Calculated properties

* GeRe2Si [P2_1]: PBEsol ΔE_f -0.12 eV per atom
* MoReS4 [C2/m], 2D sheet, 1 layer: SevenNet-l3i5 (machine-learned potential) (remark: doubtful: it includes the strain energy of another functional's geometry) ΔE_f -0.66 eV per atom
* Ge3N8Si3 [P-6]: LDA ΔE_f -0.98 eV per atom
* Bi2GeSb2SnTe8 [P2]: PET-OMat-S (machine-learned potential) ΔE_f -0.09 eV per atom
* Mo3Se3Te5W [Pm]: rev-vdW-DF2 ΔE_f -0.36 eV per atom
* Se3TaTe5V [P1]: PBEsol (remark: doubtful: it includes the strain energy of another functional's geometry) ΔE_f -0.32 eV per atom
* PdS6Ta2 [C2/m], 2D sheet, 1 layer: LDA ΔE_f -1.01 eV per atom
* 4H-I2Pb [P6_3mc]: r²SCAN+rVV10 ΔE_f -1.01 eV per atom; vs observed: I2Pb (P-3m1): formation enthalpy -175.48 kJ/mol (298 K)
* Fe2Ga4Ge4MoW [I-42m]: r2SCAN (remark: doubtful: it includes the strain energy of another functional's geometry) ΔE_f 0.05 eV per atom
* In2SSe [Cm], 2D sheet, 1 layer: MACE-MPA-0 (machine-learned potential) (remark: doubtful: it includes the strain energy of another functional's geometry) ΔE_f -0.53 eV per atom
* NbSSe [P6_3mc]: LDA (remark: doubtful: it includes the strain energy of another functional's geometry) ΔE_f -1.06 eV per atom
* GeSnO4 [C2]: PBE ΔE_f -1.28 eV per atom
* Al4As3P [P-43m]: LDA ΔE_f -0.53 eV per atom
* Al5Ni3 [C2/m]: PBE (remark: doubtful: it includes the strain energy of another functional's geometry) ΔE_f -0.33 eV per atom
* CuLaOS [P4/nmm]: MACE-MPA-0+D3(BJ) (machine-learned potential) ΔE_f -2.22 eV per atom
* Al5GaN6 [P31m]: PET-OMAD-S (machine-learned potential) ΔE_f -1.35 eV per atom